Calculated properties

With PBEsol+D3(BJ), we obtain for a sheet of Al2TeSe (space group R3m) (4 layers) (remark: doubtful) an electron affinity of 4.28 eV. With r²SCAN, we obtain for the (010) surface of HfMoO5 (space group Cm) (9.6 Å film) an electron affinity of 5.46 eV. With GGA-PBE, we obtain for the (100) facet of Ga2AlNP2 (space group Imm2, no. 44) (5.5 Å thick layer) an electron affinity of 4.72 eV. With PBE0@PBE, we obtain for the (100) facet of tetragonal ZrO2 (7.2 Å thick layer) an electron affinity of 1.36 eV. Measurements on ZrO2 (phase not stated) find an electron affinity of 2.4 eV. With GGA-PBE, we obtain for the (100) facet of ZrTiO4 (space group C2, no. 5) (4.9 Å thick layer) an electron affinity of 4.12 eV. With GGA-PBE, we obtain for a sheet of HfTiS4 an electron affinity of 5.64 eV. With GGA-PBE, we obtain for the (010) facet of NbVO5 (space group Cm, no. 8) (5.5 Å thick layer) an electron affinity of 4.87 eV. With GGA-PBEsol, we obtain for the (010) facet of InScN2 (space group Cm, no. 8) (3.5 Å thick layer) an electron affinity of 3.01 eV. Calculations on the (100) facet of Lu4S5O (space group C2, no. 5) (14.7 Å thick layer) with GGA-PBEsol yield an electron affinity of 3.20 eV. Calculations on the (010) facet of InGa2As3 (space group Imm2, no. 44) (18.7 Å thick layer) with WC yield an electron affinity of 4.34 eV. Calculations on the (010) facet of InAlGa2P4 (space group Cm, no. 8) (4.0 Å thick layer) with GGA-PBEsol yield an electron affinity of 3.80 eV. With r²SCAN, we obtain for the (001) facet of CsI3 (space group Pnma, no. 62) (10.1 Å thick layer) an electron affinity of 4.00 eV. Calculations on the (11-20) surface of InGaSbAs (space group R3m) (6.5 Å film) with vdW-DF2 yield an electron affinity of 4.52 eV. Calculations on the (010) facet of cotunnite (PbCl2) (4.5 Å thick layer) with WC yield an electron affinity of 4.05 eV. With GGA-PBEsol, we obtain for the (100) facet of Ga2NP (space group Pmn2_1, no. 31) (7.0 Å thick layer) an electron affinity of 3.71 eV. Calculations on a sheet of AlBN2 with DFT-LDA yield an electron affinity of 1.54 eV. With HSE06@PBE, we obtain for the (10-10) facet of PbZnSSe (space group P6_3mc, no. 186) (3.4 Å thick layer) an electron affinity of 3.58 eV. With HSE06@PBE, we obtain for an isolated sheet of MoTe2 an electron affinity of 3.41 eV. With GGA-PBE, we obtain for the (11-20) surface of ferroelectric LiTaO3 (space group R3c) (10.4 Å film) an electron affinity of 3.17 eV. Calculations on the (010) facet of Ga2Al3NP4 (space group Cm, no. 8) (5.6 Å thick layer) with GGA-PBEsol yield an electron affinity of 4.91 eV. With r²SCAN, we obtain for the (110) facet of CsYHgSe3 (space group Cmcm, no. 63) (12.2 Å thick layer) an electron affinity of 3.03 eV. With r²SCAN+rVV10, we obtain for an isolated sheet of WMoS2Te2 (space group Cm, no. 8) (2 ML) an electron affinity of 4.10 eV. Calculations on the (0001) facet of Sc2O3 (space group R-3c, no. 167) (7.2 Å thick layer) with GGA-PBE yield an electron affinity of 3.47 eV. Calculations on the (001) surface of α-cristobalite GeO2 (space group P41212) (9.1 Å film) with HSE06@PBE yield an electron affinity of 5.66 eV. Calculations on the (010) facet of Ga2AlPAs2 (space group Imm2, no. 44) (11.9 Å thick layer) with HSE06@PBE yield an electron affinity of 3.96 eV. With HSE, we obtain for a sheet of In2TeS an electron affinity of 4.09 eV. With DFT-LDA, we obtain for the (11-20) surface of SnGe2S3 (space group P3m1) (5.8 Å film) an electron affinity of 4.37 eV. Calculations on the (0001) surface of hexagonal Na3Sb (space group P63/mmc) (4.8 Å film) with GGA-PBEsol yield an electron affinity of 2.17 eV. Experimentally, Na3Sb (P63/mmc) has an electron affinity of 2.1 eV. With GGA-PBEsol, we obtain for an isolated sheet of Al6TeS2Se3 (remark: doubtful) an electron affinity of 3.88 eV. With GGA-PBEsol, we obtain for the (10-10) facet of wurtzite AlP (10.1 Å thick layer) an electron affinity of 3.89 eV. With GGA-PBE, we obtain for the (110) surface of Ti2N2O (space group Cmc21) (20.5 Å film) an electron affinity of 2.56 eV. Calculations on the (110) facet of GeS2-II (9.8 Å thick layer) with PBEsol+D3(BJ) yield an electron affinity of 4.39 eV.